At the DD-PBE0 on HSE06 geometries level, Nb_i in diamond cubic elemental silicon (charge 0, spin 1/2, about C3v symmetry, nucleus: Nb with 10 Si at 2.45 to 2.81 Å, part of the defect and with the most spin) (remark: not checked against measurements; sensitive to the k-mesh) shows a C_Q(⁹³Nb) of -18.2 MHz.